Computed values

hexagonal LiTi2 [P6_3/mmc] / PBEsol / single-crystal elastic constant C13 52.05 GPa / single-crystal elastic constant C33 140.2 GPa / single-crystal elastic constant C44 23.71 GPa / maximum site-projected spin moment 0.418 μ_B / Poisson's ratio from the Hill-averaged bulk and shear moduli 0.334 / longitudinal wave velocity of the polycrystalline aggregate 5.552 km/s
rhombohedral NbZrSi2 [R-3m] / PBEsol / single-crystal elastic constant C13 121.7 GPa / single-crystal elastic constant C33 176.8 GPa / single-crystal elastic constant C44 108.4 GPa / direction-averaged Drude plasma frequency 3.614 eV / intraband plasma frequency ω_p (E ∥ ab) 3.890 eV / ħω_p,c 2.988 eV